| compound | symmetry | system | method | remark | result |
|---|---|---|---|---|---|
| monoclinic ZrO₂ | P2₁/c | Sn_Zr, charge -1, spin 1/2, about C1 symmetry, nucleus: Zr with 7 O at 2.07 to 2.27 Å, 3.52 Å from the atom with the most spin | r²SCAN on HSE06 geometries | this charge is never the stable one; the isotropic part lacks core polarization; in a test radical the isotropic part was over 25% off the all-electron value | axial ⁹¹Zr hyperfine coupling b (A∥ = a + 2b) 0.39 MHz |
| Si₄O₅N₂ in the amorphous state | - | reaction Si-N + HCl → Si-Cl + H-N of one molecule with one Si-N bond, at one 1.73 Å bond picked as typical, with the attacked Si bonded to 2 O and 2 N, and the leaving N to 3 Si at angles of 123° and 125° to the bond, before the molecule comes | r²SCAN+rVV10 | a learned potential made the glass | Bader charge of the attacked Si 3.19 e; Bader charge of the leaving N -2.32 e |
| free-standing wz-GaN(0001) (bulk space group P6_3mc, thickness of 6 cation layers) | - | 2×2 cell, with 2 × (Cl⁻ added on the positive face and H⁺ added on the negative face) per 35 Å² cell | r²SCAN+rVV10 | not checked against measurements | mean cation Bader charge in cation layer 1 (counted from the polarization's positive face) 1.60 e; mean cation Bader charge in cation layer 2 (counted from the polarization's positive face) 1.62 e; mean cation Bader charge in cation layer 3 (counted from the polarization's positive face) 1.63 e; mean cation Bader charge in cation layer 4 (counted from the polarization's positive face) 1.63 e; mean cation Bader charge in cation layer 5 (counted from the polarization's positive face) 1.63 e; mean cation Bader charge in cation layer 6 (counted from the polarization's positive face) 1.64 e |
| gaseous Te(CF3) | - | name: (trifluoromethyl)tellurium | binary-encounter-Bethe (BEB) theory on G0W0 levels//ωB97X-D3(BJ) | not checked against measurements | electron energy at the peak of the ionization cross section 83 eV |